[PBEsol] Ca2AlSi (space group Amm2, No. 38): formation enthalpy = -0.43 eV per atom
[r2SCAN+D3(BJ)] BiSc3S2Te4 (space group R3m): V/N = 28.2 Å³/atom
[HSE06] Mg3Zn3GeO8 (space group C2/m, No. 12): calculated minimum direct energy gap = 3.999 eV
[LDA] Na3YO3 (space group Pm-3m): formation enthalpy = -2.37 eV per atom
[r2SCAN] MgAgZn2 (space group P4/mmm, No. 123): formation enthalpy = -0.06 eV per atom
[HSE06] Lu3Y2GaN6 (space group P-6m2, No. 187) (remark: doubtful: it includes the strain energy of another functional's geometry): formation enthalpy = -1.43 eV per atom
[PBEsol] YCuMnGe2 (space group I-4m2, No. 119): N(E) within ~0.2 eV of EF = 0.527 states/eV per atom, spin polarization P close to the Fermi level = -26.09 %, largest local magnetic moment (spin contribution) = 2.779 μB
[PBEsol] Ta2Si3C5 (space group P3m1, No. 156): V/N = 11.8 Å³/atom
[r2SCAN] ordered In0.25Al0.75P (space group Amm2, No. 38) (remark: without LO-TO splitting): top zone-centre optical mode = 436 cm^-1
[r2SCAN] AlSiCN (space group P3m1), +3% biaxial strain in the (11-20) plane (remark: without LO-TO splitting): top zone-centre optical mode = 775 cm^-1
[PET-OMat-S (machine-learned potential)] Cd2HgZnS4 (space group R3m, No. 160), +2% uniaxial deformation along [1-100]: V/N = 25.0 Å³/atom
[vdW-DF] LaAuS2 (space group R-3m): electron band mass = 0.95 m_0